DFT (r2SCAN) predicts that Rh4CuZnGa2 [P4/mmm] has a ΔH$_{f}$ of -0.5 eV/atom.
DFT (r2SCAN) predicts that AgPt$_{7}$ [#166] has an average volume per atom of 16 A^3/atom.